Computed values

adatom–rest-atom Si(111)(2×2) dosed from the pristine state to 5.9 adsorbed HF per nm², 1.53 nm² slab cell | r2SCAN+rVV10 (remark: a rebuilt layer, which a real surface needn't reach; this method missed its lab check on level shifts) | highest occupied level of the slab's upper half (relative to vacuum): -5.77 eV | lowest unoccupied level of the slab's upper half (relative to vacuum): -4.47 eV
wurtzite gallium mononitride (space group P63mc), Re atom occupying a Ga lattice site (Re_Ga), charge 0, atom: Ga with 4 N at 1.95 to 1.99 Å, 5.0 Å from the defect | HSE06 ΔSCF on r2SCAN geometries (remark: such values missed their lab check, which had only other elements) | core-level Ga 2p binding-energy shift (relative to the perfect crystal): 0.13 eV
CH2CH adsorbed on the Al/Ru-terminated RuAl(110) surface | rev-vdW-DF2 (remark: some starts fell apart, so it may be short-lived) | shortest bond from adsorbate C to surface Ru: 2.08 Å | shortest bond from adsorbate C to surface Al: 2.23 Å | longest C-H bond length within the adsorbate: 1.12 Å | C-C bond length within the adsorbate: 1.44 Å
freestanding (010)-oriented Hf0.5Zr0.5O2 thin film 6 cation layers thick, cut from the ferroelectric orthorhombic Pca2_1 phase, c as the polar axis, Hf layers alternating with Zr layers, each surface carrying 3 adsorbed H2O per 27 Å² | one-shot HSE06 on r2SCAN+rVV10 orbitals and geometries (remark: not checked against measurements; some molecules are loosely bound and turn easily; sensitive to the arrangement of H; the k-mesh can miss a band edge) | electron affinity (from the bulk band edge, face with the higher vacuum level): 1.36 eV | electron affinity (from the bulk band edge, face with the lower vacuum level): 1.31 eV